Simulation summary

At the r2SCAN meta-GGA level, silver metavanadate (AgVO3) [R-3, No. 148] shows a field gradient Vzz (O) of 2.50 ×10²¹ V/m², a field gradient's asymmetry (O) of 0.73, a quadrupole coupling size (O) of 1.55 MHz and a highest NQR line (O) of 0.428 MHz.